crystal & symmetry & case & functional & remark & result \\
\hline
ZnCoSe$_{2}$ & P-4m2 & temperature: 300 & Boltzmann equation in the hybrid HSE06 & without scattering by spins & orientationally averaged κ$_{ph}$ at T = 300 K from the BTE with HSE06 force constants 20.68 W/(m·K); lattice thermal conductivity along the least conductive direction at 300 K (BTE, HSE06) 20.18 W/(m·K); max/min LTC anisotropy at 300 K (DFT-HSE06 + BTE) 1.04 \\
Na$_{7}$BiMg$_{2}$HgTeO$_{12}$ & P2 & - & r²SCAN & - & mass per unit volume 5.40 g/cc; decomposition energy ΔE$_{d}$ (compound minus competing phases) 26 meV/atom; crystal binding energy relative to isolated atoms 3.82 eV/atom \\
Li$_{4}$RuBe$_{12}$Al$_{12}$ & I-43m & - & r²SCAN & - & mean atomic volume 12.2 Å³ per atom \\
LiInP & P-3m1 & - & HSE & - & net spin moment 0.00 μB per atom \\
iridium monoboride & P6$_{3}$mc & - & HSE & - & computed E$_{gap}$ 0.00 eV \\
MgNbB$_{4}$ & Pmmm & (012) surface plane & r²SCAN & - & vacuum work function 3.97 eV \\
VTc$_{6}$Ge & P4/mmm & spin polarization neglected & r²SCAN & - & formation energy -0.05 eV/atom \\
Pd$_{5}$GaI$_{2}$ & I4/mmm & - & Meep, on r²SCAN & - & polarization extinction ratio (PER) of the wire grid at 193 nm 26.5 dB; wire-grid transmission for the passed polarisation at 193 nm 29 % \\
Li$_{13}$Mg$_{3}$Pd$_{5}$Ge$_{5}$Te$_{3}$ & R3m & wavelength: 633, thickness: 10 & PBEsol, for the best-conducting or the mean polarisation & - & lowest plasmon excitation energy (polarization-averaged or polarized along the best-conducting direction) 1.97 eV \\
LiWOF$_{4}$ & P4/n & - & r²SCAN+U & - & bulk modulus B$_{0}$ 28 GPa \\
SiSF$_{8}$ & R3 & - & HSE & - & computed minimum vertical gap between the valence and conduction bands 7.17 eV \\
AuBe$_{2}$ & Fd-3m & - & G0W0@r²SCAN & - & G0W0 quasiparticle lifetime of electrons 2 eV above the Fermi level 21.3 fs; G0W0 electron inelastic mean free path at 2 eV 20.6 nm; G0W0 electron inelastic mean free path at 5 eV 4.9 nm; quasihole lifetime at 2 eV from one-shot GW 15.4 fs; G0W0 hole inelastic mean free path at 2 eV 11.8 nm \\
Sc$_{5}$SiSe$_{4}$ & I4/m & - & r²SCAN & - & mass per unit volume 4.61 g/cc; decomposition energy ΔE$_{d}$ (compound minus competing phases) 4 meV/atom; crystal binding energy relative to isolated atoms 5.16 eV/atom; electronic DOS g(E$_{F}$) 0.48 per eV per atom \\
Cr$_{4}$Ti$_{5}$GeO$_{18}$ & P1 & - & r²SCAN & - & frequency of the lowest Γ-point optical mode 136 cm-1 \\
MgPd3O7 & R-3 & - & r²SCAN+rVV10 & - & net spin moment 0.00 μB per atom \\
orthorhombic W2NbCuTe6 & Cmc2_1 & - & r²SCAN & - & elastic shear modulus 35 GPa; elastic modulus 87 GPa \\